First-principles data

1. interstitial oxygen near the interface of SiO2 on Si3N4, 1.9 Å deep in the amorphous SiO2 measured from interface #1, number of Si bonds 2 for charge +2 e and 2 for charge -2 e: HISS (remark: one site in one model; shallow levels aren't counted; includes a wider rearrangement of the stack; the defect moves or rebonds away from this site) stable charge with the Fermi level at the VBM of amorphous Si3N4 2 e, stable charge with the Fermi level at the CBM of amorphous Si3N4 -2 e